Calculated properties

MACE-MPA-0 (machine-learned potential) run on C6Li [P6/mmm], (10-10) surface, t_film = 7.5 Å finished: surface formation energy = 3.72 J/m2
MACE-MPA-0 (machine-learned potential) run on Pd3Ru [P63/mmc], neutral B in an interstitial position (B_{i}), 24-atom supercell, Ru-rich conditions finished: E_f = -0.88 eV
DFT (r2SCAN) run on CdSiCTe [R3m], Al substituting for Cd, 1 in 7 finished: substitution energy E_sub = -1.90 eV
WC run on MnP-type PdSi [Pnma], (100) surface, t_film = 8.3 Å (remark: doubtful: it includes the strain energy of another functional's geometry) finished: surface formation energy = 1.87 J/m2